Simulation summary

| crystal | case | theory | remark | activation energy from the adsorbed reactant [eV] | TS energy vs. gas-phase reactant [eV] |
|---|---|---|---|---|---|
| surface dissociation step HCN* + * → CN* + H* on Al/Ru-terminated RuAl(110) | - | rev-vdW-DF2 | this method missed its lab check | 0.99 | -1.30 |
| reaction MoCp(CO)2(NO)* → Mo(CO)2(NO)* + (Cp)* on Mo(321) precovered with 10.8 O per nm² | in-plane cell area 1.67 nm² | r2SCAN+rVV10//rev-vdW-DF2 | the same calculation in rev-vdW-DF2 missed its lab check on clean surfaces' barriers; the surface itself rearranges; the layer rearranges into a higher form than its reference, and a lower one may exist; only an estimate, as no saddle converged | 2.76 | -0.88 |